Simulation summary

Formula & Space group & Theory & Remark & NiIn$_{2}$–NiSn$_{2}$ mixing energy (I4/mcm endmembers as reference) [meV per atom] \\
\hline
NiInSn & Ima2 & PET-OMat-S (machine-learned potential) & doubtful: the cell and its end members may not have kept one structure & -8.574 \\